Relaxed structures from a DFT study of Pt on Si's site at the Frank partial of vacancy type in Si (Fd-3m)

They can include metastable forms and reference structures, such as a clean host or a free molecule. Learned potentials proposed many of the starting structures, and made any amorphous part.

The defect in the dipole's cell (PtSi615, charge -2), relaxed in r2SCAN:
616
Lattice="21.269 -20.057 -2.2998 19.0102 20.057 1.6686 0 0 15.3992" pbc="T T T"
Si 34.02 -6.035 -0.566
Si 34.013 -3.634 -0.572
Si 29.533 -3.127 -0.575
Si 36.253 -2.782 -0.593
Si 36.248 -0.386 -0.597
Si 31.846 -7.047 -0.535
Si 22.992 -13.387 -0.356
Si 23.026 -11.035 -0.365
Si 29.712 -10.597 -0.444
Si 25.253 -10.164 -0.396
Si 25.285 -7.807 -0.402
Si 20.745 -7.292 -0.362
Si 27.47 -6.807 -0.445
Si 20.742 -4.986 -0.366
Si 27.489 -4.441 -0.422
Si 16.35 -4.166 -0.352
Si 22.939 -4.211 -0.371
Si 18.617 -1.136 -0.388
Si 18.426 -17.278 -0.317
Si 20.701 -16.526 -0.333
Si 20.736 -14.176 -0.332
Si 16.199 -13.295 -0.288
Si 16.212 -10.94 -0.287
Si 18.49 -10.329 -0.326
Si 18.508 -8.013 -0.339
Si 14.023 -6.876 -0.293
Si 14.043 -4.542 -0.334
Si 22.795 -1.928 -0.319
Si 11.762 -9.709 -0.186
Si 11.733 -7.322 -0.16
Si 24.913 -1.139 -0.224
Si 24.818 1.134 -0.213
Si 7.359 -6.053 -0.079
Si 27.07 1.415 -0.06
Si 7.392 -3.635 -0.038
Si 9.662 -2.885 -0.046
Si 0.557 0.39 0.037
Si 2.808 -0.382 0.053
Si 7.312 0.438 0.135
Si 9.549 -0.349 0.242
Si 32.851 -2.855 1.349
Si 13.192 -1.367 1.266
Si 32.771 -0.416 1.286
Si 39.684 -0.379 1.324
Si 37.433 0.393 1.312
Si 30.578 0.56 1.322
Si 30.696 -6.314 1.389
Si 30.686 -3.883 1.36
Si 15.472 -1.138 1.419
Si 30.663 3.006 1.45
Si 32.915 3.72 1.396
Si 32.942 6.119 1.426
Si 26.367 -13.258 1.539
Si 26.394 -10.883 1.525
Si 28.573 -9.881 1.486
Si 28.6 -7.494 1.478
Si 24.129 -7.135 1.532
Si 24.148 -4.809 1.539
Si 26.318 -3.821 1.508
Si 19.635 -1.916 1.546
Si 15.448 1.127 1.516
Si 28.557 7.361 1.505
Si 28.524 9.745 1.528
Si 21.854 -17.288 1.589
Si 24.114 -16.491 1.577
Si 17.317 -14.123 1.629
Si 24.139 -14.128 1.566
Si 19.593 -13.423 1.599
Si 19.625 -11.083 1.594
Si 21.878 -10.316 1.565
Si 15.117 -10.082 1.646
Si 21.906 -7.983 1.558
Si 15.116 -7.74 1.628
Si 17.405 -7.234 1.589
Si 17.431 -4.937 1.573
Si 19.65 -4.222 1.563
Si 12.97 -3.652 1.59
Si 26.372 -1.514 1.56
Si 21.78 -1.151 1.595
Pt 28.198 0.09 1.594
Si 17.558 1.946 1.585
Si 23.974 4.168 1.633
Si 26.279 4.557 1.627
Si 26.272 6.892 1.606
Si 21.796 8.033 1.643
Si 21.803 10.353 1.647
Si 24.085 10.978 1.615
Si 24.094 13.34 1.628
Si 12.845 -10.631 1.723
Si 21.739 1.15 1.651
Si 23.893 1.892 1.727
Si 17.37 4.225 1.666
Si 12.778 4.419 1.733
Si 19.571 5 1.651
Si 19.555 7.308 1.666
Si 14.994 7.807 1.71
Si 15.02 10.168 1.72
Si 17.249 11.043 1.688
Si 17.273 13.397 1.693
Si 19.53 14.186 1.669
Si 19.554 16.537 1.681
Si 21.829 17.291 1.669
Si 8.415 -6.996 1.83
Si 10.66 -6.366 1.791
Si 10.665 -3.947 1.837
Si 12.803 6.797 1.753
Si 10.561 10.603 1.777
Si 3.972 -3.552 1.917
Si 6.244 -2.802 1.905
Si 10.695 3.144 1.932
Si 6.228 3.659 1.938
Si 6.24 6.053 1.912
Si 8.419 7.055 1.879
Si 6.191 -0.389 2.034
Si 3.951 0.406 1.989
Si 3.991 2.799 1.951
Si 10.569 0.677 2.223
Si 12.613 -0.118 3.132
Si 36.258 -2.785 3.248
Si 29.691 -0.77 3.239
Si 36.272 -0.389 3.216
Si 34.02 0.402 3.181
Si 31.847 -7.052 3.309
Si 34.022 -6.041 3.276
Si 34.021 -3.642 3.261
Si 29.62 -3.182 3.341
Si 34.019 2.825 3.301
Si 36.291 3.566 3.286
Si 29.711 -10.598 3.405
Si 27.475 -6.795 3.418
Si 27.507 -4.422 3.417
Si 16.471 -1.898 3.364
Si 25.032 -1.149 3.447
Si 14.232 1.583 3.433
Si 29.635 4.026 3.385
Si 29.633 6.425 3.417
Si 31.877 7.043 3.368
Si 18.431 -17.277 3.534
Si 20.705 -16.526 3.518
Si 20.739 -14.175 3.519
Si 22.995 -13.386 3.495
Si 23.028 -11.034 3.486
Si 18.485 -10.335 3.524
Si 25.256 -10.161 3.456
Si 18.509 -8.015 3.51
Si 25.291 -7.804 3.451
Si 20.749 -7.288 3.485
Si 20.753 -4.979 3.483
Si 14.043 -4.542 3.517
Si 16.35 -4.166 3.497
Si 22.955 -4.202 3.464
Si 22.881 -1.913 3.483
Si 18.616 -1.137 3.458
Si 18.57 1.163 3.511
Si 27.353 3.6 3.533
Si 25.187 7.768 3.532
Si 25.176 10.113 3.531
Si 27.448 10.674 3.47
Si 16.185 -13.318 3.562
Si 16.204 -10.954 3.563
Si 14.023 -6.875 3.558
Si 25.058 1.115 3.58
Si 27.395 1.255 3.554
Si 20.717 1.929 3.562
Si 13.98 3.867 3.632
Si 20.671 4.236 3.568
Si 16.17 4.819 3.601
Si 22.892 4.949 3.553
Si 16.162 7.147 3.625
Si 22.899 7.249 3.562
Si 18.39 7.994 3.596
Si 18.402 10.327 3.606
Si 20.657 11.097 3.577
Si 13.896 13.268 3.649
Si 20.679 13.437 3.587
Si 16.125 14.14 3.622
Si 22.957 14.141 3.561
Si 16.138 16.505 3.623
Si 18.4 17.3 3.61
Si 11.763 -9.707 3.664
Si 11.733 -7.321 3.692
Si 11.666 7.492 3.691
Si 11.699 9.882 3.693
Si 13.877 10.889 3.651
Si 7.358 -6.052 3.771
Si 7.391 -3.634 3.812
Si 9.661 -2.885 3.804
Si 9.559 6.321 3.802
Si 2.81 -0.381 3.904
Si 0.559 0.391 3.886
Si 7.365 2.874 3.867
Si 9.548 3.891 3.851
Si 7.31 0.438 3.985
Si 9.548 -0.348 4.092
Si 13.186 -1.366 5.114
Si 32.98 -0.43 5.123
Si 30.756 0.34 5.056
Si 30.752 -3.939 5.24
Si 32.909 -2.87 5.201
Si 39.681 -0.379 5.17
Si 37.428 0.393 5.155
Si 32.883 3.658 5.245
Si 28.576 -9.885 5.339
Si 28.61 -7.499 5.331
Si 30.726 -6.351 5.261
Si 15.465 -1.137 5.264
Si 30.619 2.904 5.256
Si 32.922 6.079 5.276
Si 21.854 -17.289 5.441
Si 24.114 -16.492 5.428
Si 24.139 -14.129 5.417
Si 19.594 -13.421 5.449
Si 26.368 -13.26 5.391
Si 19.626 -11.082 5.444
Si 26.396 -10.884 5.376
Si 21.879 -10.312 5.415
Si 21.905 -7.979 5.408
Si 17.405 -7.236 5.437
Si 24.13 -7.13 5.381
Si 17.432 -4.937 5.421
Si 24.141 -4.801 5.386
Si 19.653 -4.221 5.407
Si 26.33 -3.849 5.367
Si 12.969 -3.652 5.44
Si 19.669 -1.914 5.372
Si 21.827 -1.155 5.401
Si 15.441 1.128 5.361
Si 17.55 1.948 5.424
Si 26.28 4.537 5.443
Si 26.278 6.88 5.441
Si 28.56 7.366 5.357
Si 28.524 9.749 5.382
Si 17.317 -14.123 5.479
Si 15.112 -10.091 5.495
Si 15.114 -7.746 5.477
Si 26.129 -1.548 5.462
Si 21.806 1.147 5.455
Si 23.983 1.875 5.485
Si 17.369 4.227 5.512
Si 23.979 4.157 5.465
Si 19.57 5.003 5.494
Si 19.553 7.31 5.513
Si 21.793 8.035 5.487
Si 21.802 10.355 5.494
Si 17.249 11.043 5.536
Si 24.083 10.98 5.461
Si 24.093 13.342 5.477
Si 17.273 13.397 5.541
Si 19.53 14.187 5.518
Si 19.554 16.538 5.53
Si 21.829 17.292 5.518
Si 12.838 -10.643 5.571
Si 10.659 -6.366 5.641
Si 12.778 4.419 5.583
Si 12.803 6.798 5.602
Si 14.993 7.807 5.56
Si 15.02 10.168 5.569
Si 10.561 10.6 5.625
Si 8.414 -6.995 5.681
Si 10.664 -3.947 5.686
Si 27.75 0.174 5.731
Si 8.418 7.054 5.729
Si 3.971 -3.55 5.767
Si 6.244 -2.802 5.755
Si 3.951 0.405 5.841
Si 3.99 2.799 5.802
Si 10.695 3.144 5.782
Si 6.228 3.658 5.789
Si 6.239 6.053 5.762
Si 6.191 -0.389 5.886
Si 10.569 0.677 6.074
Si 29.691 -0.671 6.895
Si 12.614 -0.118 6.982
Si 34.034 -6.049 7.134
Si 34.043 -3.652 7.123
Si 29.59 -3.145 7.128
Si 36.276 -2.788 7.106
Si 36.313 -0.393 7.088
Si 34.084 0.405 7.061
Si 36.294 3.569 7.136
Si 31.864 -7.072 7.177
Si 16.48 -1.897 7.199
Si 34.025 2.821 7.155
Si 29.624 3.972 7.216
Si 31.868 7.025 7.215
Si 22.994 -13.385 7.344
Si 23.028 -11.032 7.336
Si 29.714 -10.602 7.258
Si 25.256 -10.16 7.305
Si 25.291 -7.8 7.3
Si 20.741 -7.294 7.336
Si 27.48 -6.796 7.266
Si 20.741 -4.986 7.332
Si 27.511 -4.42 7.276
Si 16.35 -4.165 7.343
Si 22.942 -4.211 7.318
Si 18.628 -1.137 7.282
Si 18.589 1.164 7.332
Si 14.233 1.583 7.282
Si 29.626 6.393 7.256
Si 27.447 10.675 7.321
Si 18.428 -17.278 7.387
Si 20.703 -16.526 7.369
Si 20.738 -14.175 7.369
Si 16.18 -13.323 7.412
Si 16.199 -10.959 7.413
Si 18.481 -10.339 7.374
Si 18.502 -8.02 7.36
Si 14.022 -6.877 7.406
Si 14.043 -4.543 7.365
Si 22.793 -1.928 7.355
Si 24.908 -1.112 7.387
Si 20.741 1.928 7.364
Si 27.319 3.671 7.396
Si 20.669 4.234 7.408
Si 16.171 4.819 7.449
Si 22.889 4.944 7.388
Si 22.899 7.246 7.4
Si 25.186 7.766 7.367
Si 18.389 7.994 7.445
Si 25.175 10.112 7.374
Si 20.657 11.097 7.425
Si 20.678 13.437 7.436
Si 22.955 14.143 7.41
Si 11.761 -9.712 7.513
Si 11.732 -7.324 7.54
Si 24.869 1.153 7.498
Si 13.981 3.867 7.481
Si 16.162 7.147 7.475
Si 11.667 7.492 7.542
Si 11.699 9.882 7.544
Si 18.402 10.328 7.455
Si 13.878 10.889 7.501
Si 13.897 13.268 7.497
Si 16.126 14.139 7.471
Si 16.141 16.504 7.47
Si 18.401 17.3 7.459
Si 7.357 -6.051 7.621
Si 27.149 1.371 7.64
Si 7.39 -3.634 7.662
Si 9.661 -2.884 7.653
Si 0.552 0.39 7.738
Si 7.365 2.874 7.717
Si 9.549 3.89 7.701
Si 9.56 6.321 7.652
Si 2.805 -0.381 7.754
Si 7.31 0.438 7.836
Si 9.549 -0.348 7.943
Si 30.706 0.351 8.883
Si 32.902 -2.861 9.043
Si 13.201 -1.366 8.961
Si 32.948 -0.421 8.956
Si 39.686 -0.379 9.033
Si 37.436 0.393 9.028
Si 30.717 -6.317 9.093
Si 30.722 -3.883 9.062
Si 15.483 -1.138 9.108
Si 30.606 2.902 9.113
Si 32.876 3.651 9.096
Si 32.916 6.072 9.125
Si 26.368 -13.258 9.24
Si 26.397 -10.881 9.225
Si 28.577 -9.881 9.187
Si 28.612 -7.491 9.181
Si 24.125 -7.137 9.232
Si 24.125 -4.809 9.239
Si 26.314 -3.862 9.218
Si 19.618 -1.919 9.227
Si 15.457 1.128 9.2
Si 28.556 7.35 9.201
Si 28.524 9.739 9.227
Si 21.855 -17.289 9.291
Si 24.115 -16.491 9.277
Si 17.311 -14.127 9.33
Si 24.14 -14.128 9.266
Si 19.589 -13.425 9.298
Si 19.622 -11.085 9.294
Si 21.876 -10.316 9.264
Si 15.108 -10.095 9.345
Si 21.899 -7.983 9.258
Si 15.109 -7.749 9.326
Si 17.398 -7.24 9.287
Si 17.424 -4.942 9.27
Si 19.643 -4.225 9.258
Si 12.971 -3.651 9.289
Si 26.075 -1.571 9.34
Si 21.759 -1.149 9.268
Si 21.698 1.151 9.322
Si 17.569 1.945 9.258
Si 23.948 4.188 9.325
Si 26.251 4.579 9.309
Si 19.571 4.999 9.34
Si 26.264 6.91 9.294
Si 21.795 8.03 9.332
Si 21.802 10.352 9.341
Si 24.082 10.981 9.306
Si 24.092 13.343 9.324
Si 12.834 -10.647 9.42
Si 23.835 1.917 9.388
Si 17.37 4.223 9.359
Si 12.78 4.418 9.433
Si 19.555 7.307 9.36
Si 14.994 7.807 9.41
Si 15.02 10.168 9.419
Si 17.25 11.043 9.387
Si 17.272 13.397 9.392
Si 19.53 14.187 9.368
Si 19.553 16.538 9.381
Si 21.828 17.291 9.369
Si 8.416 -6.995 9.528
Si 10.66 -6.364 9.489
Si 10.666 -3.946 9.535
Si 12.804 6.797 9.453
Si 10.569 10.586 9.486
Si 3.971 -3.553 9.618
Si 6.243 -2.802 9.605
Si 27.695 0.126 9.638
Si 10.697 3.142 9.631
Si 6.228 3.657 9.639
Si 6.24 6.051 9.613
Si 8.419 7.051 9.581
Si 6.188 -0.389 9.735
Si 3.947 0.405 9.691
Si 3.991 2.798 9.652
Si 10.576 0.676 9.924
Si 29.663 -0.656 10.769
Si 12.626 -0.116 10.829
Si 36.272 -0.39 10.942
Si 34.021 0.399 10.927
Si 31.852 -7.051 11.017
Si 34.026 -6.04 10.983
Si 34.025 -3.641 10.977
Si 29.575 -3.132 10.978
Si 36.262 -2.785 10.955
Si 34.008 2.817 11.011
Si 36.283 3.564 10.987
Si 29.715 -10.603 11.104
Si 27.478 -6.793 11.115
Si 27.501 -4.415 11.128
Si 16.473 -1.898 11.06
Si 14.25 1.583 11.127
Si 29.612 3.966 11.076
Si 29.619 6.388 11.107
Si 31.862 7.021 11.065
Si 18.426 -17.278 11.236
Si 20.702 -16.526 11.217
Si 20.737 -14.175 11.218
Si 22.994 -13.385 11.193
Si 23.028 -11.033 11.185
Si 18.478 -10.342 11.223
Si 25.256 -10.159 11.155
Si 18.497 -8.023 11.21
Si 25.289 -7.799 11.151
Si 20.736 -7.299 11.186
Si 20.731 -4.992 11.183
Si 14.042 -4.543 11.215
Si 16.348 -4.166 11.195
Si 22.93 -4.216 11.171
Si 22.74 -1.937 11.205
Si 18.618 -1.137 11.155
Si 24.841 -1.117 11.244
Si 18.55 1.163 11.199
Si 20.689 1.933 11.246
Si 27.299 3.694 11.237
Si 25.176 7.785 11.223
Si 25.171 10.125 11.224
Si 27.447 10.673 11.167
Si 16.175 -13.325 11.262
Si 16.196 -10.961 11.262
Si 14.022 -6.877 11.256
Si 24.794 1.15 11.336
Si 13.985 3.865 11.33
Si 20.658 4.24 11.264
Si 16.175 4.816 11.299
Si 22.875 4.958 11.256
Si 16.165 7.144 11.324
Si 22.891 7.257 11.258
Si 18.393 7.991 11.294
Si 18.403 10.325 11.305
Si 20.658 11.094 11.275
Si 20.678 13.435 11.286
Si 16.13 14.138 11.326
Si 22.956 14.14 11.261
Si 16.146 16.503 11.33
Si 18.405 17.3 11.314
Si 11.76 -9.709 11.361
Si 11.732 -7.322 11.389
Si 11.671 7.486 11.395
Si 11.705 9.873 11.401
Si 13.881 10.886 11.355
Si 13.902 13.265 11.356
Si 7.359 -6.053 11.47
Si 7.391 -3.635 11.511
Si 9.662 -2.885 11.503
Si 27.06 1.405 11.451
Si 9.562 6.317 11.502
Si 2.806 -0.382 11.609
Si 0.554 0.39 11.596
Si 7.367 2.872 11.566
Si 9.551 3.887 11.551
Si 7.312 0.437 11.683
Si 9.551 -0.349 11.791
Si 13.194 -1.364 12.814
Si 32.869 -0.409 12.841
Si 30.709 -6.311 12.941
Si 30.704 -3.875 12.918
Si 32.88 -2.851 12.899
Si 39.669 -0.378 12.882
Si 30.585 0.344 12.856
Si 37.409 0.393 12.881
Si 32.856 3.649 12.949
Si 28.577 -9.885 13.032
Si 28.611 -7.498 13.026
Si 15.474 -1.138 12.966
Si 30.581 2.901 12.987
Si 32.91 6.071 12.976
Si 21.854 -17.289 13.139
Si 24.114 -16.492 13.126
Si 24.139 -14.129 13.115
Si 19.591 -13.423 13.147
Si 26.368 -13.259 13.088
Si 19.624 -11.083 13.143
Si 26.396 -10.883 13.074
Si 21.877 -10.314 13.113
Si 21.899 -7.981 13.106
Si 17.401 -7.238 13.138
Si 24.123 -7.132 13.08
Si 17.425 -4.94 13.121
Si 24.126 -4.802 13.09
Si 19.644 -4.224 13.112
Si 26.31 -3.843 13.069
Si 12.971 -3.65 13.139
Si 19.632 -1.918 13.094
Si 21.776 -1.151 13.15
Si 15.448 1.128 13.064
Si 17.558 1.946 13.132
Si 26.26 6.919 13.14
Si 28.554 7.356 13.052
Si 28.523 9.742 13.076
Si 17.313 -14.124 13.178
Si 15.111 -10.089 13.194
Si 15.112 -7.745 13.176
Si 26.017 -1.554 13.187
Si 21.691 1.15 13.18
Si 17.369 4.225 13.214
Si 23.948 4.18 13.179
Si 26.245 4.594 13.161
Si 19.57 5.001 13.2
Si 19.554 7.309 13.215
Si 21.794 8.034 13.192
Si 21.802 10.354 13.196
Si 17.251 11.041 13.238
Si 24.084 10.979 13.164
Si 24.093 13.341 13.177
Si 17.274 13.395 13.246
Si 19.531 14.185 13.22
Si 19.555 16.537 13.234
Si 21.83 17.29 13.221
Si 12.837 -10.639 13.269
Si 10.66 -6.365 13.34
Si 23.828 1.907 13.26
Si 12.782 4.414 13.283
Si 12.807 6.792 13.305
Si 14.997 7.804 13.261
Si 15.023 10.166 13.272
Si 10.563 10.599 13.327
Si 8.415 -6.996 13.379
Si 10.666 -3.947 13.386
Si 27.561 0.205 13.42
Si 8.42 7.051 13.427
Si 3.973 -3.553 13.468
Si 6.245 -2.803 13.455
Si 3.954 0.405 13.54
Si 3.992 2.798 13.501
Si 10.697 3.141 13.482
Si 6.229 3.658 13.488
Si 6.24 6.052 13.461
Si 6.193 -0.39 13.584
Si 10.572 0.676 13.774
Si 29.379 -0.669 14.731
Si 12.618 -0.119 14.683
Si 33.979 0.403 14.798
Si 36.283 3.565 14.833
Si 16.472 -1.897 14.913
Si 34.007 2.827 14.859
Si 29.605 3.987 14.937
Si 31.864 7.032 14.913
Si 14.238 1.581 14.986
Si 29.621 6.399 14.958
Si 27.448 10.673 15.018
Si 18.567 1.165 15.062
Si 20.712 1.93 15.118
Si 27.292 3.686 15.07
Si 20.666 4.237 15.12
Si 22.886 4.951 15.115
Si 22.897 7.251 15.112
Si 25.184 7.769 15.086
Si 18.392 7.992 15.148
Si 25.175 10.114 15.081
Si 20.659 11.096 15.128
Si 20.68 13.435 15.138
Si 22.957 14.141 15.112
Si 13.982 3.865 15.183
Si 16.172 4.816 15.152
Si 16.164 7.144 15.177
Si 11.668 7.491 15.241
Si 11.699 9.883 15.245
Si 18.404 10.325 15.157
Si 13.877 10.891 15.203
Si 13.895 13.27 15.205
Si 16.124 14.14 15.175
Si 16.136 16.506 15.179
Si 18.398 17.3 15.163
Si 7.366 2.874 15.416
Si 9.55 3.89 15.4
Si 9.561 6.32 15.352
